DFT results

Task: estimate the TASK result for an O vacancy with added NH near the interface of SiO2 on the polar faces of 4H-SiC (0.7 Å into the amorphous SiO2 from interface 2, the C face, (000-1), of 4H-SiC against SiO2) (remark: one site in one model; the same calculation in HSE06 missed its lab check).
Answer: ε(+1/0) − E_VBM, 4H-SiC 0.04 eV